First-principles data

Formula	Symmetry	Case	Theory	Remark	Result
Mo2ZnO4	Fd-3m	-0.75% uniaxial strain along [110]	WC	-	density of states within about 0.4 eV of the Fermi level 0.507 states/eV per atom
Ta3Ru4Cu	#47	uniaxially strained by -1% along [001]	r²SCAN	-	longest distance from Ta to its first shell of neighbours 3.250 Å; mean transverse strain 0.329 %
LiOsF6	#148	-	r²SCAN	-	formation energy -2.3 eV per atom
Mg4Bi2O	I4/mmm	-	r²SCAN	doubtful: the gap is so narrow that the bands may be inverted	electron effective mass 0.23 electron masses
Sr3Fe2SnS9	#164	-	GGA-PBEsol	-	density of states within about 0.4 eV of the Fermi level 0.641 states/eV per atom; spin polarisation near the Fermi level -11.27 %; largest spin moment on one atom 2.121 μB
ordered Ge0.5Sn0.5Ti2C2	#82	-	GGA-PBEsol	doubtful	hole mass (harmonic mean over directions) 0.512 m_e
La3Li2Sn2	#71	-	r²SCAN	-	lattice constant a 4.640 Å; lattice constant b 4.746 Å; lattice constant c 18.88 Å; density 5.335 g/cm³; mean distance to the nearest neighbour 2.929 Å; shortest distance from Sn to its first shell of neighbours 2.735 Å
TaCr2BC	Pmc21	-	GGA-PBEsol	-	density 10.21 g/cm³; mean distance to the nearest neighbour 1.964 Å; lattice constant a 2.966 Å; lattice constant b 5.942 Å; lattice constant c 5.678 Å; mean distance from the Cr site to its 6 nearest neighbours 2.224 Å
TaNbO5	#6	+2.4% (001) biaxial strain	r²SCAN	-	calculated smallest direct gap 2.412 eV
PtAgRu6	#10	-	HSE	-	density of states within about 0.2 eV of the Fermi level 0.676 states/eV per atom; shear modulus (Hill average) 155.5 GPa; Young's modulus (Hill average) 394.1 GPa; Poisson's ratio (Hill average) 0.267; longitudinal speed of sound in a polycrystal 6.013 km/s; transverse speed of sound in a polycrystal 3.391 km/s
Cu3Au-type CrPt3	-	-	r²SCAN	-	density of states within about 0.2 eV of the Fermi level 1.247 states/eV per atom; mean Fermi velocity 3.106 10⁵ m/s; spin polarisation near the Fermi level 50.64 %; shear modulus (Hill average) 93.32 GPa; Young's modulus (Hill average) 247.4 GPa; elastic constant C11 340.1 GPa
CH4N2Se	#18	-	HSE06+BSE	-	binding energy of the lowest direct exciton 1.817 eV; energy of the lowest bright exciton 3.536 eV